According to PBE0-D3(BJ), gaseous Ir(Me-amd)(cod) (Me-amd: N,N'-dimethylacetamidinato, cod: 1,5-cyclooctadiene) has a shortest Ir-N distance (centre to ligand) of 2.069 Å, a longest Ir-N distance (centre to ligand) of 2.073 Å, a shortest Ir-C distance (centre to ligand) of 2.086 Å, a longest Ir-C distance (centre to ligand) of 2.105 Å, an intrinsic atomic orbital charge on the central Ir of 0.67 e and a Bader charge on the central Ir of 0.71 e.